Simulation summary

When Ca3YSc3Te8 (R-3m) is calculated with r²SCAN+rVV10, the position of the reflectivity dip is 450 nm and the dip reflectance is 26 %.
When Y3PdAu2 (P4/mmm) is calculated with DFT (r2SCAN), the position of the reflectivity dip is 450 nm and the dip reflectance is 24 %.
We ran DFT (r2SCAN) on CaPtGa (P63/mmc) and found that its position of the reflectivity dip is 600 nm and its dip reflectance is 53 %.
We ran DFT (r2SCAN) on NbV2Mo2 (R-3m) and found that its position of the reflectivity dip is 410 nm and its dip reflectance is 53 %.
We ran DFT (r2SCAN) on RbMg4Tl5 (P4/mmm) and found that its position of the reflectivity dip is 430 nm and its dip reflectance is 56 %.
We ran DFT (r2SCAN) on ScHfRu2 (Fm-3m) and found that its position of the reflectivity dip is 430 nm and its dip reflectance is 43 %.
When Nb2Se3 (C2/m) is calculated with r²SCAN+rVV10, the position of the reflectivity dip is 470 nm and the dip reflectance is 29 %.
We ran DFT (r2SCAN) on Ti2Ni2Pd (P4/mbm) and found that its position of the reflectivity dip is 660 nm and its dip reflectance is 48 %.
We ran DFT (r2SCAN) on Ta2Nb (P-3m1) and found that its position of the reflectivity dip is 500 nm and its dip reflectance is 43 %.
We ran DFT (r2SCAN) on TiPd2CuAu (P2_1/m) and found that its position of the reflectivity dip is 520 nm and its dip reflectance is 55 %.
When ZrRh2 (C2/m) is calculated with DFT (r2SCAN), the position of the reflectivity dip is 530 nm and the dip reflectance is 53 %.
When CoZnGe (P4_2/mmc) is calculated with DFT (r2SCAN), the position of the reflectivity dip is 620 nm and the dip reflectance is 31 %.
We ran r²SCAN+rVV10 on BaRhAgSb2 (P4/nmm) and found that its position of the reflectivity dip is 520 nm and its dip reflectance is 29 %.
We ran DFT (r2SCAN) on MgZr2Ru5B2 (P4/mbm) and found that its position of the reflectivity dip is 550 nm and its dip reflectance is 46 %.
We ran DFT (r2SCAN) on Zr3Sn (Pm-3m) and found that its position of the reflectivity dip is 590 nm and its dip reflectance is 47 %.
When W2NiRh (Pmm2) is calculated with DFT (r2SCAN), the position of the reflectivity dip is 480 nm and the dip reflectance is 54 %.
We ran DFT (r2SCAN) on SrLaCu2Si2 (P-3m1) and found that its position of the reflectivity dip is 480 nm and its dip reflectance is 28 %.
When Rh2CoAl (P4/mmm) is calculated with DFT (r2SCAN), the position of the reflectivity dip is 530 nm and the dip reflectance is 54 %.
When Ru3Sn7 (Im-3m) is calculated with DFT (r2SCAN), the position of the reflectivity dip is 720 nm and the dip reflectance is 38 %.
When Au4Zn3Ga (I4/mmm) is calculated with DFT (r2SCAN), the position of the reflectivity dip is 470 nm and the dip reflectance is 70 %.
We ran DFT (r2SCAN) on Sr4AgAuN2 (Amm2) and found that its position of the reflectivity dip is 490 nm and its dip reflectance is 36 %.
We ran DFT (r2SCAN) on V5Mo2 (C2/m) and found that its position of the reflectivity dip is 420 nm and its dip reflectance is 54 %.
We ran DFT (r2SCAN) on RhZn3Ga (P213) and found that its position of the reflectivity dip is 560 nm and its dip reflectance is 53 %.
When Cu3Au-type LiAu3 is calculated with DFT (r2SCAN), the position of the reflectivity dip is 480 nm and the dip reflectance is 44 %.